Simulation summary

Q: What does HSE06 give for TiSn2O6 in P42/mnm?
A: The atomic volume is 11 Å³/atom.

Task: estimate the r²SCAN result for GaV₃O₉ (gallium vanadium oxide) in C2/c.
Answer: atomic volume 15 Å³/atom

Task: estimate the r2SCAN+rVV10 result for TaV3O10 in P4/n.
Answer: atomic volume 12 Å³/atom

Task: estimate the r2SCAN+rVV10 result for Cu₂SeS in R3m.
Answer: atomic volume 18 Å³/atom